DFT results

Crystal, System, Theory, Remark, Result
Ru(EtCp)2 adsorbed on amorphous Si3N4 with 4.3 NH2 and 4.3 NH per nm², "adsorbed as the whole molecule, 0.86 per square nanometre", r²SCAN+rVV10, "one small patch, and a learned potential made the glass; the surface is metastable, as it has a lower form", E_def(surface) 0.07 eV; energy cost of distorting the adsorbate from its free geometry to its adsorbed geometry 0.04 eV; ΔE_int of the deformed adsorbate and slab -1.00 eV; nonlocal dispersion contribution to the adsorption energy -0.65 eV
CHF3/Ge(100)-(2×1)-Cl (one Cl bonded to each dimer atom), "adsorbed as the whole molecule, 0.78 per square nanometre", r²SCAN+rVV10, -, E_def(surface) 0.00 eV; energy cost of distorting the adsorbate from its free geometry to its adsorbed geometry 0.00 eV; ΔE_int of the deformed adsorbate and slab -0.20 eV; nonlocal dispersion contribution to the adsorption energy -0.12 eV; ΔZPE_ads 0.01 eV; highest harmonic ν̃ of the adsorbate 3110 cm⁻¹
atomic oxygen adsorbed on the clean (110) facet of W, θ = 0.88 nm⁻², r²SCAN+rVV10, -, E_def(surface) 0.14 eV; ΔE_int of the deformed adsorbate and slab -7.45 eV; nonlocal dispersion contribution to the adsorption energy -0.11 eV; ΔZPE_ads 0.07 eV; highest harmonic ν̃ of the adsorbate 522 cm⁻¹
SiMe3(NMe2) adsorbed on bare Cu2O(111), "adsorbed as the whole molecule, 0.81 per square nanometre", r²SCAN+rVV10, "the surface is metastable, as it has a lower form", E_def(surface) 0.60 eV; energy cost of distorting the adsorbate from its free geometry to its adsorbed geometry 0.32 eV; ΔE_int of the deformed adsorbate and slab -2.72 eV; nonlocal dispersion contribution to the adsorption energy -0.53 eV
"GeEt4 adsorbed on hydroxylated α-Al2O3(0001), with 15.3 bridging OH per nm²", "adsorbed as the whole molecule, 0.73 per square nanometre", r²SCAN+rVV10, -, E_def(surface) 0.01 eV; energy cost of distorting the adsorbate from its free geometry to its adsorbed geometry 0.09 eV; ΔE_int of the deformed adsorbate and slab -0.83 eV; nonlocal dispersion contribution to the adsorption energy -0.51 eV
CH3F on the bare molybdenum (110) surface, "adsorbed as the whole molecule, 0.89 per square nanometre", r²SCAN+rVV10, -, E_def(surface) 0.04 eV; energy cost of distorting the adsorbate from its free geometry to its adsorbed geometry 0.02 eV; ΔE_int of the deformed adsorbate and slab -0.52 eV; nonlocal dispersion contribution to the adsorption energy -0.18 eV; ΔZPE_ads 0.03 eV; highest harmonic ν̃ of the adsorbate 3156 cm⁻¹
HCl adsorbed on α-cristobalite SiO2(101) with 4.9 Si-CH3 per nm², "coverage 0.61 per nm², intact", r²SCAN+rVV10, -, E_def(surface) 0.03 eV; energy cost of distorting the adsorbate from its free geometry to its adsorbed geometry 0.01 eV; ΔE_int of the deformed adsorbate and slab -0.37 eV; nonlocal dispersion contribution to the adsorption energy -0.11 eV; ΔZPE_ads 0.05 eV; highest harmonic ν̃ of the adsorbate 2615 cm⁻¹
N2H4 on chlorinated monoclinic HfO2(-111) with 2.3 terminal and 6.9 bridging Cl per nm², "adsorbed as the whole molecule, 0.76 per square nanometre", r²SCAN+rVV10, -, E_def(surface) 0.60 eV; energy cost of distorting the adsorbate from its free geometry to its adsorbed geometry 0.13 eV; ΔE_int of the deformed adsorbate and slab -1.50 eV; nonlocal dispersion contribution to the adsorption energy -0.24 eV; ΔZPE_ads 0.10 eV; highest harmonic ν̃ of the adsorbate 3534 cm⁻¹
HF adsorbed on GaN(10-10) with one NH2 on each top Ga and one H on each top N, "adsorbed as the whole molecule, 1.01 per square nanometre", r²SCAN+rVV10, "at best metastable, as a reacted form is lower in r2SCAN+rVV10", E_def(surface) 0.32 eV; energy cost of distorting the adsorbate from its free geometry to its adsorbed geometry 0.30 eV; ΔE_int of the deformed adsorbate and slab -1.27 eV; nonlocal dispersion contribution to the adsorption energy -0.08 eV; ΔZPE_ads 0.05 eV; highest harmonic ν̃ of the adsorbate 1969 cm⁻¹
"(3-aminopropyl)triethoxysilane adsorbed on Ru(0001), with a quarter layer of O in hcp hollows (2×2)", "adsorbed as the whole molecule, 0.57 per square nanometre", r²SCAN+rVV10, -, E_def(surface) 0.18 eV; energy cost of distorting the adsorbate from its free geometry to its adsorbed geometry 0.52 eV; ΔE_int of the deformed adsorbate and slab -3.59 eV; nonlocal dispersion contribution to the adsorption energy -1.26 eV
"SiMe3(NHSiMe3) adsorbed on Si(111), with one CH3 on each top Si atom", "adsorbed as the whole molecule, 0.87 per square nanometre", r²SCAN+rVV10, -, E_def(surface) 0.00 eV; energy cost of distorting the adsorbate from its free geometry to its adsorbed geometry 0.02 eV; ΔE_int of the deformed adsorbate and slab -0.44 eV; nonlocal dispersion contribution to the adsorption energy -0.35 eV
Zr(NMe2)4 adsorbed on bare Ni(111), "adsorbed as the whole molecule, 1.20 per square nanometre", r²SCAN+rVV10, -, E_def(surface) 0.76 eV; energy cost of distorting the adsorbate from its free geometry to its adsorbed geometry 1.93 eV; ΔE_int of the deformed adsorbate and slab -5.68 eV; nonlocal dispersion contribution to the adsorption energy -1.38 eV